Simulation summary

| Crystal | Space group | Functional | Result |
|---|---|---|---|
| BaTiTeO6 | P312, trigonal | r2SCAN | crystal density 4.99 g/cm3; energy above the convex hull of competing phases -47 meV/atom; cohesive energy of the solid 5.34 eV/atom |
| Rb2CrO4 | Pnma | r²SCAN+U | modulus of elasticity in shear 14 GPa; Young's modulus 36 GPa |
| BaPdSnS4 | I4/mcm, tetragonal | an optimally tuned hybrid with spin-orbit coupling | calculated band gap 3.23 eV |
| La6Pd16In7(111) slab | Fm-3m, cubic | r2SCAN | surface formation energy 1.07 J/m² |